Computed values

Within r²SCAN+rVV10, AlOCl [Pmmn] is found to have a STH binding energy of 0.78 eV and a depth of the in-gap state of the self-trapped hole of 2.43 eV.